First-principles data

W2Mo5CrN8 (P3m1, No. 156) was studied in PET-OMat-S (machine-learned potential), where its G_VRH equals 192.3 GPa, its VRH-averaged elastic modulus E equals 481.6 GPa, its elastic modulus C11 equals 551.1 GPa, its elastic modulus C12 equals 209.4 GPa, its elastic modulus C13 equals 173.1 GPa and its elastic modulus C33 equals 711.0 GPa.
Within SevenNet-l3i5 (machine-learned potential), MgRuCoGe (F-43m, No. 216) is found to have a G_VRH of 41.66 GPa, a VRH-averaged elastic modulus E of 116.1 GPa, an elastic modulus C11 of 229.8 GPa, an elastic modulus C12 of 157.5 GPa, an elastic modulus C44 of 45.83 GPa and a Poisson's ratio (Hill) of 0.393.
Within BEEF-vdW, TlInCl6 (C2) is found to have a G_VRH of 5.98 GPa, a VRH-averaged elastic modulus E of 15.71 GPa, a largest normal-mode wavenumber at the simulation cell's Brillouin-zone center of 249.7 cm-1 and a Poisson's ratio (Hill) of 0.314.
Sr2CuSi2O7 (P-421m) was studied in GGA-PBEsol, where its G_VRH equals 38.42 GPa, its VRH-averaged elastic modulus E equals 101.3 GPa, its elastic modulus C11 equals 158.3 GPa, its elastic modulus C12 equals 82.41 GPa, its elastic modulus C13 equals 57.46 GPa and its elastic modulus C33 equals 132.3 GPa.
BaB2GeO6 (R-3, No. 148) was studied in MACE-MPA-0 (machine-learned potential), where its G_VRH equals 49.62 GPa, its VRH-averaged elastic modulus E equals 128.6 GPa, its elastic modulus C11 equals 256.9 GPa, its elastic modulus C12 equals 71.97 GPa, its elastic modulus C13 equals 72.79 GPa and its elastic modulus C33 equals 100.2 GPa.
Within PET-OMat-S (machine-learned potential), In2GaSb3 (Imm2, No. 44) is found to have a G_VRH of 19.27 GPa, a VRH-averaged elastic modulus E of 49.35 GPa, a Poisson's ratio (Hill) of 0.281, an empirical Vickers hardness estimate of 2.909 GPa, a polycrystalline P-wave velocity of 3.432 km s⁻¹ and a polycrystalline transverse sound velocity of 1.895 km s⁻¹.
K2RbAuBr2 (Imm2, No. 44) was studied in GGA-PBEsol, where its G_VRH equals 6.80 GPa, its VRH-averaged elastic modulus E equals 17.51 GPa, its energy relative to the composition-weighted average of Rb3AuBr2 and K3AuBr2 in their Immm forms equals 3.059 meV/atom, its Poisson's ratio (Hill) equals 0.288, its polycrystalline P-wave velocity equals 2.428 km s⁻¹ and its polycrystalline transverse sound velocity equals 1.324 km s⁻¹.
Within PET-OMat-S (machine-learned potential), Th3Pt4 (R-3, No. 148) is found to have a G_VRH of 24.83 GPa, a VRH-averaged elastic modulus E of 69.94 GPa, an elastic modulus C11 of 151.2 GPa, an elastic modulus C12 of 107.8 GPa, an elastic modulus C13 of 112.7 GPa and an elastic modulus C33 of 178.4 GPa.
Co2MoSi3 (R3m, No. 160) was studied in GGA-PBEsol, where its G_VRH equals 108.5 GPa, its VRH-averaged elastic modulus E equals 277.4 GPa, its elastic modulus C11 equals 358.3 GPa, its elastic modulus C12 equals 144.1 GPa and its elastic modulus C13 equals 123.4 GPa.
Within GGA-PBEsol, AgInTe4 (P-1, No. 2) is found to have a G_VRH of 17.88 GPa, a VRH-averaged elastic modulus E of 47.70 GPa, a Poisson's ratio (Hill) of 0.334, a polycrystalline P-wave velocity of 3.132 km s⁻¹, a polycrystalline transverse sound velocity of 1.562 km s⁻¹ and a θD from the mean sound velocity of 172.5 K.
Within MACE-MPA-0 (machine-learned potential), TaW3B4 (Cm, No. 8) is found to have a G_VRH of 194.8 GPa, a VRH-averaged elastic modulus E of 498.8 GPa, a largest normal-mode wavenumber at the simulation cell's Brillouin-zone center of 631.6 cm-1, an energy relative to the composition-weighted average of WB and TaB in their Cmcm forms of -9.196 meV/atom, a Poisson's ratio (Hill) of 0.280 and a polycrystalline P-wave velocity of 6.510 km s⁻¹.
Within PET-OMat-S (machine-learned potential), Co2Pd3Ni (P3m1, No. 156) is found to have a G_VRH of 57.47 GPa, a VRH-averaged elastic modulus E of 155.6 GPa, an elastic modulus C11 of 273.0 GPa, an elastic modulus C12 of 146.9 GPa, an elastic modulus C13 of 116.9 GPa and an elastic modulus C33 of 287.4 GPa.
Within GGA-PBEsol, In3Ga4P7 (R3m, No. 160) is found to have a G_VRH of 41.30 GPa, a VRH-averaged elastic modulus E of 104.7 GPa, an elastic modulus C11 of 134.9 GPa and an elastic modulus C12 of 45.87 GPa.
Within SevenNet-l3i5 (machine-learned potential), V2MnPd6 (C2/m, No. 12) is found to have a G_VRH of 39.81 GPa, a VRH-averaged elastic modulus E of 108.7 GPa, a Poisson's ratio (Hill) of 0.365, a polycrystalline P-wave velocity of 4.324 km s⁻¹, a polycrystalline transverse sound velocity of 1.992 km s⁻¹ and a θD from the mean sound velocity of 273.2 K.
YbHBr (P4/nmm, No. 129) was studied in HSE06 hybrid DFT, where its G_VRH equals 10.93 GPa, its VRH-averaged elastic modulus E equals 25.74 GPa, its elastic modulus C11 equals 75.90 GPa, its elastic modulus C12 equals 8.69 GPa, its elastic modulus C13 equals 4.87 GPa and its elastic modulus C33 equals 5.06 GPa.
Ti2CoPd (P4/mmm, No. 123) was studied in MACE-MPA-0 (machine-learned potential), where its G_VRH equals 37.27 GPa, its VRH-averaged elastic modulus E equals 102.2 GPa, its elastic modulus C11 equals 178.6 GPa, its elastic modulus C12 equals 84.31 GPa, its elastic modulus C13 equals 119.6 GPa and its elastic modulus C33 equals 217.4 GPa.